DFT results

[HSE] ZnGeO3 ilmenite: calculated smallest direct band-gap energy E_g,dir = 4.64 eV, density ρ = 6.25 g/cm^3, energy relative to competing phases = 37 meV atom⁻¹
[HSE] cubic C (No. 227): calculated smallest direct band-gap energy E_g,dir = 6.99 eV [measured: smallest direct gap = 7.02 eV (diamond, single crystal, 295 K, reflectance)]
[r²SCAN] monoclinic ScGaO3 (No. 12): calculated smallest direct band-gap energy E_g,dir = 4.18 eV
[HSE] monoclinic Mg4ZnO5 (No. 12): calculated smallest direct band-gap energy E_g,dir = 5.78 eV, density ρ = 4.30 g/cm^3, energy relative to competing phases = 24 meV atom⁻¹
[r²SCAN] tetragonal CuIn3P2Te2 (No. 115): calculated smallest direct band-gap energy E_g,dir = 0.26 eV
[HSE] Pb2ZrTiO6 (I4mm): calculated smallest direct band-gap energy E_g,dir = 3.86 eV
[HSE] trigonal BaVTeO6 (No. 163): calculated smallest direct band-gap energy E_g,dir = 3.20 eV, calculated band gap with SOC = 3.17 eV
[HSE] SnO(SO4) (Pnma): calculated smallest direct band-gap energy E_g,dir = 4.44 eV, density ρ = 4.16 g/cm^3, energy relative to competing phases = 25 meV atom⁻¹